Q: What does HSE give for the In_Hf–S_O complex in m-HfO₂ (remark: In_Hf–S_O(+5) can rearrange into a lower defect; In_Hf–S_O(+5) may not be converged; the host may rearrange around S_O(+6); S_O(+6) may not be converged; a level of In_Hf–S_O may be missing)?
A: The pair binding energy for (In_Hf-S_O)⁵⁺ formed from In_Hf¹⁻ + S_O⁶⁺ (> 0 is attractive) is 1.99 eV.